Simulation summary

At the r²SCAN level, InGaO2 [Pbca] shows a density ρ of 6.03 g/cc, a signed distance to the hull of all other phases (positive above) of 183 meV per atom and an energy of cohesion of 4.24 eV per atom. At the r²SCAN level, Fe$_{2}$(P$_{2}$O$_{7}$)Cl$_{2}$ [P-3, No. 147] shows a density ρ of 2.05 g/cc, a signed distance to the hull of all other phases (positive above) of 29 meV per atom and an energy of cohesion of 4.87 eV per atom. At the r²SCAN level, In$_{3}$O$_{4}$ [R3m, No. 160] shows a density ρ of 6.20 g/cc, a signed distance to the hull of all other phases (positive above) of 101 meV per atom and an energy of cohesion of 4.31 eV per atom. According to r2SCAN+rVV10, MgIn$_{2}$Te$_{4}$ [I-42m, No. 121] has a density ρ of 5.17 g/cc, a signed distance to the hull of all other phases (positive above) of -7 meV per atom and an energy of cohesion of 3.05 eV per atom. When MgIn2Te4 (I-42m) is measured, the density is 5.39 g/cm³ (β-Cu2HgI4 type).